DFT results

| crystal | case | method | remark | result |
|---|---|---|---|---|
| gas-phase dissociative ionization e⁻ + BMe2(O2CH) → BMe(O2CH) + CH3⁺ + 2 e⁻ | - | ωB97M-V//ωB97X-D3(BJ) | not checked against measurements | thermochemical threshold at 0 K 13.20 eV |
| Si dangling bond back-bonded to three O atoms near the interface of SiO2 on Si0.75Ge0.25(001) strained to Si | 3.6 Å into the amorphous SiO2 from interface 2, total charge 0, reaction: Si-H + H2O → Si-OH + H2 | RPBE + transition-state theory with a kT/h prefactor | one path at one site in one model; not checked against measurements | lg(k_f/s⁻¹), ZPE-corrected, at 125 °C -3.0; lg(k_f/s⁻¹), ZPE-corrected, at 400 °C 3.7 |
| the gas-phase dissociative ionization e⁻ + InF2I → InF2⁺ + I + 2 e⁻ | - | ωB97M-V//ωB97X-D3(BJ) | not checked against measurements | thermochemical threshold at 0 K 11.52 eV |
| a-In-Zn-O (cation ratio In:Zn = 2:1) | Zn atom (bonded to 5 O at 2.01 to 2.20 Å), non-defective cell, melt-quench realization 2 | HSE06 on r²SCAN geometries | such values missed their lab check; a learned potential made the glass | ⁶⁷Zn NMR quadrupolar coupling parameter C_Q -7.3 MHz |